{"compound": "otherwise H-passivated Si(001)-(2×1) surface", "system": "band of the symmetric Si-H stretch of SiH3 bonded to Ge (one mode per cell) at the reacting site after the step SiH3Cl(g) → SiH3* + Cl* (at neighbouring atoms of two dimers in one row (bare Ge and bare Ge)), 2.4 nm² supercell", "method": "DFT-PBEsol", "remark": "not checked against measurements; the product may have lower forms", "integrated IR absorption intensity per cell, polarised along the surface normal [km/mol]": 17}
{"compound": "hydroxyl-terminated monoclinic HfO2(-111) with 2.3 terminal and 2.3 bridged OH per nm²", "system": "band of the skeletal bend at C bonded to C and two O (mixed with the skeletal bend at C bonded to C and three F; the lower in wavenumber of 2 such; one mode per cell) at the reacting site after the step OH* + CF3COOH → O2CCF3* + H2O, 1.3 nm² supercell", "method": "rev-vdW-DF2", "remark": "not checked against measurements; the product may have lower forms", "integrated IR absorption intensity per cell, polarised along the surface normal [km/mol]": 1.2}
{"compound": "α-cristobalite SiO2(101) with 4.9 single silanols per nm²", "system": "band of the bend of OH bonded to Hf and Si (one mode per cell) at the reacting site after the step Hf-O-H* + SiCl4 → Hf-O-SiCl3* + HCl (earlier: HfCl4 binds at O-H and loses Cl as HCl, then H2O replaces the grafted group's Cl with OH, releasing HCl (three times)), 1.6 nm² cell", "method": "rev-vdW-DF2", "remark": "not checked against measurements; the product may have lower forms", "integrated IR absorption intensity per cell, polarised along the surface normal [km/mol]": 30}
{"compound": "β-Si3N4(0001) with 6.0 NH2/nm² and 6.0 NH/nm²", "system": "band of the bend of NH bonded to two Si (the lower in wavenumber of 2 such; one mode per cell) at the reacting site before the step N-H* + SiMe3Cl → N-SiMe2Cl* + CH4, 1.5 nm² supercell", "method": "rev-vdW-DF2", "remark": "not checked against measurements; less sure, as it couples to atoms that were held", "integrated IR absorption intensity per cell, polarised along the surface normal [km/mol]": 0.1}
{"compound": "clean 2×1-reconstructed Ge(001) surface", "system": "band of the umbrella of SiH3 bonded to Si (one mode per cell) at the reacting site after the step Si2H6(g) → Si2H5* + H* (at neighbouring atoms of two dimers in one row (bare Ge and bare Ge)), 2.6 nm² supercell", "method": "r2SCAN+rVV10", "remark": "not checked against measurements; this method's intensities are noisy on Si and Ge, and weak ones by twofold or more; the product may have lower forms", "integrated IR absorption intensity per cell, polarised along the surface normal [km/mol]": 0.6}
{"compound": "bare ruthenium (0001) substrate", "system": "band of the Al-Cl stretch of Cl bonded to Al (one mode per cell) at the reacting site after the step AlCl3 → AlCl2* + Cl*, 1.0 nm² supercell", "method": "rev-vdW-DF2", "remark": "not checked against measurements; the product may have lower forms", "integrated IR absorption intensity per cell, polarised along the surface normal [km/mol]": 55}
{"compound": "bare α-Al2O3(0001)", "system": "band of the C-H stretch of CH3 bonded to N (the highest in wavenumber of 3 such; one mode per cell) at the reacting site after the step SiMe3(NMe2) → SiMe3* + NMe2*, 1.4 nm² cell", "method": "DFT-PBEsol", "remark": "not checked against measurements; the product may have lower forms; rough, from few k-points", "in-plane IR intensity per cell (x + y) [km/mol]": 13}